{"compound": "bare W(110)", "system": "tetrakis(dimethylamido)hafnium adsorbed on a full inhibitor layer of butylphosphonic acid (bound by BuPO3H2 → PC4H10O3* + ½ H2; 5.4 per nm²), less one molecule per cell,, 1.48 nm² cell, gas at 10 Pa", "method": "transition-state theory on rev-vdW-DF2//r2SCAN+rVV10", "remark": "not checked against measurements; the reference layer relaxed to a lower form; with estimated vibrations", "log10(θ) at adsorption-desorption equilibrium for the intact molecule, 250 °C, reactions ignored": -10.2}
{"compound": "Al(NMe2)3 adsorbed on a free monolayer of MoS2", "system": "molecularly adsorbed at 0.72 per nm²", "method": "r2SCAN+rVV10", "remark": "not checked against measurements; counts from the monomer, though the vapour can be largely dimers", "Ead (negative values indicate attraction to the surface) [eV]": -0.78}
{"compound": "SiF₃-N(SiH₃)₂ + H₃O⁺ acid hydrolysis reaction in water (Si–N cleavage, silicon nitride cluster model)", "system": "3 extra explicit H2O, [etchant] = 1 M, associative pathway", "method": "LC-ωPBE-D3(BJ)/SMD//B3LYP-D4", "remark": "this method missed its lab check", "G(TS4) − G(separated reactants) for Si-N cleavage at 25 °C [kJ mol⁻¹]": 42.7, "ΔGPC relative to isolated reactants (T = 25 °C) [kJ mol⁻¹]": 7.9}
{"compound": "a-InGaZnO₄ obtained at a quenching rate of 270 K ps⁻¹", "system": "O atom (bonded to 1 In, 1 Ga and 2 Zn; 3.82 Å from the defect) at an O vacancy (charge 0; the missing O was bonded to 2 In and 1 Zn; nearest metals Zn at 1.7 Å, In at 1.9 Å, In at 2.4 Å, Zn at 2.9 Å and Zn at 3.1 Å)", "method": "LAK on r2SCAN geometries", "remark": "such values missed their lab check; a learned potential made the glass", "nuclear quadrupole coupling constant C_Q of ¹⁷O [MHz]": 3.12}
{"compound": "gaseous O2⁺", "system": "doublet, cation of: oxygen", "method": "ωB97X-D3(BJ)", "O–O distance [Å]": 1.102}
{"compound": "regular network O atom close to the interface of amorphous HfO₂ on amorphous InGa₃Zn₂O₈", "system": "0.7 Å into the amorphous InGa3Zn2O8 from interface 1, total charge +1, reaction: O-H → H on another O, sought towards the channel's middle", "method": "HISS", "remark": "one path at one site in one model; not checked against measurements", "barrier for the forward reaction [eV]": 0.91, "Ea,rev [eV]": 0.78, "ΔE_rxn [eV]": 0.12}
{"compound": "unmodified TiN (100) surface", "system": "ordered monolayer of the thiol C18H38S (R-SH → RS* + ½ H2, R = octadecyl), grafting density 3.74 molecules/nm², 1 per simulation cell", "method": "rev-vdW-DF2", "remark": "this kind of calculation missed its lab check", "monolayer thickness (top atom of the uncoated surface to top atom of the molecules, excluding H) [Å]": 17.7}
{"compound": "elementary step MoHCl₄* + * → MoCl₄* + H* on Mo(110)", "method": "optB88-vdW//rev-vdW-DF2", "remark": "this method puts whole depositions too far uphill", "energy of reaction with all species adsorbed separately [eV]": -1.13}
{"compound": "gas-phase reaction La(OiPr)3 → La(OH)(OiPr)2 + propene", "method": "transition-state theory on PBE0-D3(BJ)", "remark": "not checked against measurements", "lg(k∞/s⁻¹) at T = 200 °C": -16.8, "lg(k∞/s⁻¹) at T = 300 °C": -11.5, "lg(k∞/s⁻¹) at T = 400 °C": -7.8}
{"compound": "the aqueous cleavage of the Ge-Si bond of GeH2(SiH3)-SiH3 (a cluster model of SiGe) by NH2O⁻", "system": "3 further explicit waters, etchant at 1 mol/L, direct path with no adduct", "method": "r2SCAN-D4/SMD//B3LYP-D4", "remark": "this method missed its lab check; ωB97M-V's barriers for Ge and SiGe are far above those from measured etch rates", "Gibbs free energy barrier at 25 °C (largest rise from the reactants or any preceding minimum) [kJ mol⁻¹]": 123.4, "decadic logarithm of the Eyring–Polanyi rate per bond in s⁻¹ at 25 °C with etchant at 1 mol dm⁻³": -8.8}
{"compound": "bare monoclinic HfO₂(1̄11) substrate", "system": "ordered monolayer of the thiol C11H24S (R-SH → RS* + H*, R = undecyl, H* on a surface anion), grafting density 4.58 molecules/nm², 2 per simulation cell", "method": "r2SCAN+rVV10 on rev-vdW-DF2 geometries", "remark": "this kind of calculation missed its lab check; such changes were mostly too negative; protons moved, so the layer isn't quite the equation's product", "WF shift vs. uncoated substrate (flat-band vacuum-level step) [eV]": -0.78}
{"compound": "Y-doped wurtzite AlN with Y on 16.7% of cation sites, filling adjacent (0001) planes one after another", "system": "variable-cell relaxation to zero stress, Al₄₀Y₈N₄₈ supercell", "method": "r2SCAN+rVV10", "average Born dynamical charge of Al transverse to the c axis [e]": 2.57, "mean Z*33 of Al (3 ∥ c) [e]": 2.76, "average Born dynamical charge of Y transverse to the c axis [e]": 3.36, "mean Z*33 of Y (3 ∥ c) [e]": 2.74, "average Born dynamical charge of N transverse to the c axis [e]": -2.70, "mean Z*33 of N (3 ∥ c) [e]": -2.75}
{"compound": "ZrNi₂Si₂", "space_group": "I4/mmm", "method": "r2SCAN meta-GGA", "remark": "not checked against measurements", "(ħω_p,a)² [eV²]": 21.8, "squared Drude plasma frequency (ħω_p)² along c [eV²]": 41.9}
{"compound": "an O vacancy near the interface of amorphous Al2O3 on amorphous InGaZn4O7", "system": "2.1 Å into the amorphous Al2O3 from interface 2, at a site bonded to 3 Al", "method": "TASK", "remark": "one site in one model; a nearby site is lower; a lower state of another sort isn't counted; not converged with the cell's size; a lower structure may be missing; the same calculation in HSE06 missed its lab check", "U_eff (q = +1) [eV]": -1.52}
{"compound": "SiO₂(101) (α-cristobalite, single SiOH: 4.9 nm⁻²)", "system": "N atom (in C2H8NSi; bonded to H, C and Si; accepting an H bond from O, donating an H bond to O) of the adsorbed product of the step O-SiH2(NEt2)* → O-SiH2(NHEt)* + CH2=CH2 (earlier: SiH2(NEt2)2 binds at O-H and loses NEt2 as HNEt2), adsorbed at an areal density of 0.61/nm²", "method": "r2SCAN ΔSCF on r2SCAN+rVV10 geometries", "remark": "not checked against measurements; the product may have lower forms", "core-level N 1s binding-energy shift (relative to N bonded to 2 C and Si in gaseous SiH2(NEt2)2) [eV]": 0.84, "initial-state part of the N 1s shift (relative to N bonded to 2 C and Si in gaseous SiH2(NEt2)2) [eV]": 1.13, "final-state (screening) part of the N 1s shift (relative to N bonded to 2 C and Si in gaseous SiH2(NEt2)2) [eV]": -0.29}
{"compound": "gas-phase reaction RuI3 + NH3 → RuI2(NH2) + HI", "method": "PBE0-D3(BJ)", "remark": "not checked against measurements", "ΔH_rxn at 298 K [kJ mol⁻¹]": 85.1, "reaction entropy at 298 K and 1 bar [J/(mol K)]": -11}
{"compound": "SiI2OCH(CH2N(CH3)2)(CH3) adsorbed on Ni-terminated δ-Ni2Si(100) (axes b < a < c)", "method": "rev-vdW-DF2", "d_O–Si of the adsorbed species [Å]": 1.67, "largest Si-I bond length inside the adsorbate [Å]": 2.73}
{"compound": "gold (Au)", "space_group": "Fm3̄m", "system": "cleavage fracture on a (111) plane decorated with Sn_Au substitutional defects, Sn coverage 3.39 atoms nm⁻² or 1 per 4 primitive 1×1 cells, no net cell charge, cleavage through a 2.38 Å interlayer gap", "method": "r2SCAN meta-GGA", "rigid decohesion energy at an opening of 0.25 Å [J/m^2]": 0.139, "rigid decohesion energy at an opening of 0.45 Å [J/m^2]": 0.327, "rigid decohesion energy at an opening of 0.65 Å [J/m^2]": 0.516, "rigid decohesion energy at an opening of 0.9 Å [J/m^2]": 0.723, "rigid decohesion energy at an opening of 1.4 Å [J/m^2]": 1.024, "rigid decohesion energy at an opening of 2.2 Å [J/m^2]": 1.267}
{"compound": "gaseous BiMe3", "system": "name: trimethylbismuth", "method": "ωB97M-V//ωB97X-D3(BJ)", "Bi 6p contribution to the orbital from which the electron is removed in vertical ionisation [%]": 52, "C 2p contribution to the orbital from which the electron is removed in vertical ionisation [%]": 25, "Bi 6s contribution to the orbital from which the electron is removed in vertical ionisation [%]": 13, "H 1s contribution to the orbital from which the electron is removed in vertical ionisation [%]": 7, "RMS radius of the orbital vacated by vertical ionization [Å]": 2.0}
{"compound": "4H-carborundum", "system": "N at an interstitial site next to O at an interstitial site (Nᵢ–Oᵢ), 4H polytype, charge 0, spin 1/2, about Cs symmetry, nucleus: Si with 1 O at 1.81 Å, 1 N at 1.83 Å and 3 C at 1.88 to 1.92 Å, 1.83 Å from the atom with the most spin", "method": "HSE06 hybrid DFT", "remark": "this charge is never the stable one", "atomic spin population (Voronoi partitioning) [electrons]": 0.001, "l = 0 projected spin population in the atom's PAW sphere [electrons]": -0.002, "PAW-sphere p spin population of the atom [electrons]": -0.007, "d contribution to the site's PAW-sphere spin magnetisation [electrons]": 0.007}
{"compound": "S-for-Si substitution at the fluorite CoSi₂ Σ3 (112)[11̄0] STGB", "system": "solute concentration at the boundary of 1 atom/1.04 nm²", "method": "DFT (PBEsol)", "remark": "not checked against measurements", "impurity segregation energy at the most favourable site with respect to a substitutional lattice site in bulk CoSi₂ (negative = exothermic) [eV]": -0.24}
{"compound": "clean Pt(111)", "system": "reaction Ru(tmm)(CO)3 → C7H5O3Ru* + H* (by C-H scission; Ru(tmm)(CO)3 = tricarbonyl(trimethylenemethane)ruthenium), surface cell area 1.07 nm², p = 10 Pa", "method": "transition-state theory on rev-vdW-DF2//r2SCAN+rVV10", "remark": "this method missed its lab check on sticking probabilities; its electronic state is in doubt; with estimated vibrations", "log10(k_−1/s⁻¹) for the reverse step at 250 °C": 6.5, "log10 of the fraction of impinging molecules that react at 250 °C": 0.0}
{"compound": "HBr/Ge(100) at a coverage of 4.7 HBr per nm², starting from the clean p(2×2) buckled-dimer surface", "system": "cell area 1.28 nm²", "method": "r2SCAN+rVV10", "remark": "a rebuilt layer, which a real surface needn't reach; from a provisional projection", "mean ICOHP per H–Ge bond, added H with 1 Ge neighbours [eV]": -6.00, "mean ICOBI per H–Ge bond, added H with 1 Ge neighbours": 0.92}
{"compound": "unpassivated GaN(101̄0) surface", "system": "etch step HCl(g) → Cl (on 1 Ga) + H (on 1 N) (HCl splitting its H-Cl bond, starting over Ga and N), in-plane cell area of 0.99 nm²", "method": "HSE06-D3(BJ)//r2SCAN+rVV10", "remark": "not checked against measurements", "ΔE (separated reactants → product) [eV]": -3.22}